Computed values

Formula; System; Method; Remark; Result
amorphous In-Ga-Zn-O (In:Ga:Zn = 3:2:1); "Zn atom (bonded to 4 O and 1 H; to 4 O without the defect; 1.83 Å from the defect) at an O vacancy holding one H (charge -1; as H on metal; the missing O was bonded to 1 In, 1 Ga and 1 Zn; nearest metals Zn at 1.9 Å, Ga at 1.9 Å, In at 2.2 Å, Ga at 3.2 Å and In at 3.7 Å)"; LAK on r2SCAN geometries; "such values missed their lab check; a learned potential made the glass; metals trap two of the electrons, and in HSE06 such forms are almost never as stable as charge +1"; ⁶⁷Zn quadrupolar coupling constant C_Q -13.2 MHz
amorphous In-Ga-Zn-O (In:Ga:Zn = 10:1:1); "Zn atom (bonded to 4 O; 3.07 Å from the defect) at an O vacancy (charge +2; the missing O was bonded to 3 In and 1 Zn; nearest metals In at 2.0 Å, Zn at 2.2 Å, In at 2.2 Å, In at 2.9 Å and Zn at 3.1 Å)"; r2SCAN; "such values missed their lab check; a learned potential made the glass; includes a lasting rearrangement of the glass"; "⁶⁷Zn quadrupolar coupling constant C_Q 17.1 MHz; EFG asymmetry parameter η 0.44"
amorphous In-Ga-Zn oxide (In:Ga:Zn = 5:1:6); Zn atom (bonded to 4 O at 1.91 to 2.15 Å), defect-free, quenched sample 6; r2SCAN with semicore states; "such values missed their lab check; a learned potential made the glass"; ⁶⁷Zn quadrupolar coupling constant C_Q 27.4 MHz
Ga-Zn-O in the amorphous phase (Ga:Zn at. ratio 1:2); "Zn atom (bonded to 3 O; to 4 O without the defect; 1.63 Å from the defect) at an O vacancy with one H 2.4 Å away (charge -1; as H on metal; the missing O was bonded to 1 Ga and 3 Zn; the metals nearest to the vacant site are Zn at 1.6 Å, Ga at 1.8 Å, Zn at 2.0 Å, Zn at 2.5 Å and Zn at 3.5 Å)"; HSE06 on r2SCAN geometries; "such values missed their lab check; a learned potential made the glass; metals trap two of the electrons, and in HSE06 such forms are almost never as stable as charge +1"; ⁶⁷Zn quadrupolar coupling constant C_Q -16.4 MHz
amorphous InGaZnO4; "Zn atom (bonded to 4 O; 3.48 Å from the defect) at interstitial H (charge +1; as a hydroxyl; nearest metals Ga at 2.5 Å, Ga at 2.5 Å, In at 2.8 Å, In at 2.8 Å and Ga at 3.2 Å)"; LAK on r2SCAN geometries; "such values missed their lab check; a learned potential made the glass; includes a lasting rearrangement of the glass"; ⁶⁷Zn quadrupolar coupling constant C_Q 16.6 MHz
amorphous Ga-Zn oxide (Ga:Zn = 1:1); "Zn atom (bonded to 4 O; 3.43 Å from the defect) at interstitial H (charge -1; as H on metal; nearest metals Zn at 1.6 Å, Zn at 1.7 Å, Ga at 2.8 Å, Ga at 3.3 Å and Zn at 3.4 Å)"; r2SCAN; "such values missed their lab check; a learned potential made the glass; usually not the lowest form at this charge; includes a lasting rearrangement of the glass; the sign means little, as η is near 1"; "⁶⁷Zn quadrupolar coupling constant C_Q -11.6 MHz; EFG asymmetry parameter η 0.98"
amorphous In-Ga-Zn-O (In:Ga:Zn = 1:1:4); "Zn atom (neighbours O at 1.87, 1.88 and 1.88 Å; nearest metal Zn at 2.99 Å; 2.47 Å from the defect) at an O vacancy (charge +2; the missing O was bonded to 4 Zn; nearest metals Zn at 1.9 Å, Zn at 2.0 Å, Zn at 2.2 Å, Zn at 2.5 Å and Zn at 3.4 Å)"; HSE06 on r2SCAN geometries; "such values missed their lab check; a learned potential made the glass; includes a lasting rearrangement of the glass"; "⁶⁷Zn quadrupolar coupling constant C_Q 56.1 MHz; EFG asymmetry parameter η 0.19"
In-Zn-O in the amorphous phase (In:Zn at. ratio 1:2); "Zn atom (bonded to 4 O; 3.77 Å from the defect) at an O vacancy with two H 4.1 and 4.2 Å away (charge 0; as two H on metals; the missing O was bonded to 4 In; the metals nearest to the vacant site are In at 2.3 Å, In at 2.6 Å, In at 2.6 Å, In at 2.8 Å and Zn at 3.0 Å)"; LAK on r2SCAN geometries; "such values missed their lab check; a learned potential made the glass"; ⁶⁷Zn quadrupolar coupling constant C_Q -12.6 MHz
In-Zn-O in the amorphous phase (In:Zn at. ratio 1:5); Zn atom (bonded to 4 O at 1.92 to 1.99 Å), no defects, quench #3; r2SCAN with semicore states; "such values missed their lab check; a learned potential made the glass"; ⁶⁷Zn quadrupolar coupling constant C_Q -9.2 MHz
amorphous In-Ga-Zn-O (In:Ga:Zn = 2:3:1); "Zn atom (bonded to 5 O; 3.64 Å from the defect) at interstitial H (charge +1; as a hydroxyl; nearest metals Zn at 2.3 Å, Ga at 2.6 Å, In at 2.6 Å, In at 2.7 Å and Ga at 2.9 Å)"; r2SCAN; "such values missed their lab check; a learned potential made the glass; the sign means little, as η is near 1"; "⁶⁷Zn quadrupolar coupling constant C_Q -6.1 MHz; EFG asymmetry parameter η 0.91"
amorphous In-Ga-Zn-O (In:Ga:Zn = 1:2:1); "Zn atom (bonded to 5 O; 3.51 Å from the defect) at interstitial H (charge +1; as a hydroxyl; nearest metals Ga at 2.4 Å, Ga at 2.5 Å, In at 2.6 Å, Ga at 2.7 Å and In at 3.0 Å)"; r2SCAN; "such values missed their lab check; a learned potential made the glass"; "⁶⁷Zn quadrupolar coupling constant C_Q 11.5 MHz; EFG asymmetry parameter η 0.31"
Ga-Zn-O in the amorphous phase (Ga:Zn at. ratio 1:5); "Zn atom (bonded to 4 O; 3.81 Å from the defect) at an O vacancy (charge 0; the missing O was bonded to 1 Ga and 2 Zn; nearest metals Ga at 1.5 Å, Zn at 1.5 Å, Zn at 2.2 Å, Zn at 3.2 Å and Zn at 3.6 Å)"; r2SCAN; "such values missed their lab check; a learned potential made the glass"; "⁶⁷Zn quadrupolar coupling constant C_Q 27.7 MHz; EFG asymmetry parameter η 0.50"
amorphous In-Ga-Zn oxide (In:Ga:Zn = 2:1:3); "Zn atom (bonded to 4 O; 2.48 Å from the defect) at interstitial H (charge +1; as a hydroxyl; nearest metals Zn at 2.3 Å, Zn at 2.5 Å, Zn at 2.5 Å, Zn at 2.6 Å and Ga at 2.8 Å)"; r2SCAN; "such values missed their lab check; a learned potential made the glass"; "⁶⁷Zn quadrupolar coupling constant C_Q 26.6 MHz; EFG asymmetry parameter η 0.50"
In-Zn-O in the amorphous phase (In:Zn at. ratio 2:1); "Zn atom (bonded to 4 O; 2.44 Å from the defect) at interstitial H (charge +1; as a hydroxyl; nearest metals Zn at 2.4 Å, In at 2.5 Å, Zn at 2.5 Å, In at 2.9 Å and Zn at 3.1 Å)"; HSE06 on r2SCAN geometries; "such values missed their lab check; a learned potential made the glass"; ⁶⁷Zn quadrupolar coupling constant C_Q 16.8 MHz
In-Zn-O in the amorphous phase (In:Zn at. ratio 1:3); "Zn atom (bonded to 5 O; to 4 O without the defect; 2.67 Å from the defect) at interstitial H (charge -1; as a hydroxyl; nearest metals Zn at 2.5 Å, In at 2.5 Å, Zn at 2.6 Å, In at 2.7 Å and Zn at 2.7 Å)"; r2SCAN; "such values missed their lab check; a learned potential made the glass; it may ionize in a larger cell; metals trap two of the electrons, and in HSE06 such forms are almost never as stable as charge +1"; "⁶⁷Zn quadrupolar coupling constant C_Q 26.2 MHz; EFG asymmetry parameter η 0.35"
amorphous In-Zn oxide (In:Zn = 1:1); "Zn atom (bonded to 4 O; 3.31 Å from the defect) at an O vacancy holding one H (charge +1; as H on metal; the missing O was bonded to 1 In and 2 Zn; nearest metals Zn at 1.7 Å, Zn at 1.9 Å, In at 2.2 Å, Zn at 3.3 Å and Zn at 3.5 Å)"; LAK on r2SCAN geometries; "such values missed their lab check; a learned potential made the glass"; ⁶⁷Zn quadrupolar coupling constant C_Q 16.8 MHz